WC run on In2AlGaS4 (C2, monoclinic) (remark: doubtful: it includes the strain energy of another functional's geometry) finished: ΔHf = -0.67 eV atom⁻¹
TM run on TaPt (Cmcm, orthorhombic) finished: ΔHf = -0.52 eV atom⁻¹
HSE06 run on MgNi2P2 (I4/mmm) (remark: doubtful: it includes the strain energy of another functional's geometry) finished: ΔHf = -0.61 eV atom⁻¹
rVV10 run on ZrSnS2Se2 (Pm, monoclinic) finished: ΔHf = -0.90 eV atom⁻¹
WC run on GaAlIn2PAs3 (Pmm2) finished: ΔHf = -0.29 eV atom⁻¹
HSE06 run on WS3 (P4/nmm) (remark: doubtful: it relaxed to a cell whose proportions differ from the given one's by over 8%) finished: ΔHf = -0.03 eV atom⁻¹
revTPSS run on CdGe4Te5 (I4/mmm, tetragonal) (remark: doubtful: it includes the strain energy of another functional's geometry) finished: ΔHf = -0.13 eV atom⁻¹
HSE06 run on HfTaNbC3 (Imm2) finished: ΔHf = -0.86 eV atom⁻¹
MACE-MPA-0 (machine-learned potential) run on Rh2PdZn3 (P4/mmm, tetragonal) finished: ΔHf = -0.48 eV atom⁻¹
rev-vdW-DF2 run on CaIr2Al3 (P4/mmm, tetragonal) finished: ΔHf = -0.62 eV atom⁻¹
r²SCAN run on ZrTa2Pd3Zn6 (Imm2, orthorhombic) finished: ΔHf = -0.26 eV atom⁻¹
r²SCAN run on SrNi3Si2 (P6/mmm, hexagonal) finished: ΔHf = -0.48 eV atom⁻¹